TaSbO5 (P2/m), +2.4% biaxial strain in the (001) plane
functional: DFT-PBE
longest O–neighbour distance in the first coordination sphere: 2.229 Å
strain along the (001) plane normal: -1.983 %

Ru3IrO8 (Cmmm), -2% biaxial strain in the (010) plane
functional: DFT-r2SCAN
remark: doubtful
longest O–neighbour distance in the first coordination sphere: 1.995 Å

orthorhombic MoO9W2 (Cmmm, No. 65)
functional: DFT-PBEsol
longest O–neighbour distance in the first coordination sphere: 1.908 Å

monoclinic Bi2O4RbTl (C2, No. 5), uniaxial strain ∥ [100]: +2%, transverse dimensions constant
functional: DFT-PBE
remark: doubtful
longest O–neighbour distance in the first coordination sphere: 2.314 Å

HInO2 (Pmn21), +1.5% uniaxial strain along [001]
functional: DFT-PBEsol
longest O–neighbour distance in the first coordination sphere: 1.414 Å
mean strain normal to the load axis: -0.445 %

orthorhombic CuGaO2 (Pna2_1, No. 33), biaxially strained by -1.5% in the (100) plane
functional: DFT-PBEsol
longest O–neighbour distance in the first coordination sphere: 1.942 Å
strain along the (100) plane normal: 1.953 %

monoclinic HfO8Ti3 (Cm, No. 8), biaxially strained by +2.4% in the (001) plane
functional: DFT-PBEsol
longest O–neighbour distance in the first coordination sphere: 2.444 Å
strain along the (001) plane normal: -2.151 %

monoclinic IrLi4O6Ru (C2, No. 5), biaxially strained by +0.8% in the (010) plane
functional: DFT-PBE
longest O–neighbour distance in the first coordination sphere: 2.217 Å
strain along the (010) plane normal: -0.518 %